DFT results

Within PBEsol, MnFePtNi (Pmmm) (biaxially strained by -1.6% in the (001) plane) is found to have a density of states N(E) averaged over approximately EF ± 0.4 eV of 0.915 states/eV per atom, a largest local magnetic moment (spin contribution) of 3.033 μB, an energy difference ΔE with respect to the unstrained lattice of 5.721 meV atom⁻¹ and an avg. in-plane stress (+ = tension) of -4.840 GPa.

Within PBE, NaEuZn2 (P4/mmm) (at a pressure of 1.5 GPa) is found to have a density of states N(E) averaged over approximately EF ± 0.4 eV of 1.087 states/eV per atom and a largest local magnetic moment (spin contribution) of 6.562 μB.